Computed values

MACE-MPA-0 (machine-learned potential) predicts that hexagonal AgAsBa (P63/mmc, #194) has a G_VRH of 27.79 GPa, a Young's modulus E in the Hill approximation of 68.19 GPa, a single-crystal elastic constant C11 of 96.02 GPa, a single-crystal elastic constant C12 of 29.37 GPa, a single-crystal elastic constant C13 of 19.88 GPa and a single-crystal elastic constant C33 of 58.26 GPa.

GGA-PBE gives tetragonal NbSb2Ta5 (P-4m2, #115) (-2% (001) biaxial strain) a density of electronic states g(E) within roughly 0.2 eV on either side of the Fermi level of 0.359 states/eV per atom, an energy difference ΔE with respect to the unstrained lattice of 19.54 meV/atom and a direction-averaged in-plane stress σip (positive for tension) of -8.610 GPa.

GGA-PBE gives monoclinic Ge2NiRu (P21, #4) a cell parameter a of 4.755 angstrom, a unit-cell parameter b of 4.831 angstrom, a lattice constant c of 4.811 angstrom, a mass density of 9.168 g/cc, a ⟨dNN⟩ of 2.445 angstrom and a cell angle beta (conventional cell) of 90.14 deg.

DFT-LDA gives In4NAs3 (R3m) a density of electronic states g(E) within roughly 0.2 eV on either side of the Fermi level of 0.117 states/eV per atom.